First-principles data

Within r2SCAN+D3(BJ), C10H8As3O6Nb (C2, monoclinic) is found to have a conduction-band effective mass of 1.02 m0.
IrN2 (P2_1/c, monoclinic) (biaxial ε∥ = -2.25%, (100) plane) was studied in HSE06, where its conduction-band effective mass equals 1.72 m0.
F3I (P-1, triclinic) was studied in vdW-DF-cx, where its conduction-band effective mass equals 1.87 m0.
Al4CO4 (Cmc2_1, orthorhombic) (biaxial ε∥ = -1%, (001) plane) was studied in LAK, where its conduction-band effective mass equals 0.40 m0.
cotunnite (Cl2Pb) (under +2.25% shear between [010] and [100]) was studied in PBEsol (remark: doubtful), where its conduction-band effective mass equals 0.57 m0.
Within vdW-DF-cx, C32H30O8S2 (P-1, triclinic) (remark: doubtful: the result may have an error that comes from the set-up or the analysis) is found to have a conduction-band effective mass of 4.34 m0.
SSe2 (P2_1, monoclinic) was studied in GLLB-SC (remark: doubtful), where its conduction-band effective mass equals 0.50 m0.
AlIn4P3Sb2 (I-4m2, tetragonal) was studied in r²SCAN, where its conduction-band effective mass equals 0.06 m0.